Simulation summary

Calculations on Ge_Ga (next to 8 Ga, 2 La and 2 Sc) in La-Sc-Ga compound LaScGa6 (P4/mmm) (1 of 24 replaced) with DFT-LDA yield an average DOS within approximately ±0.4 eV of the Fermi level of 0.432 states/eV per atom.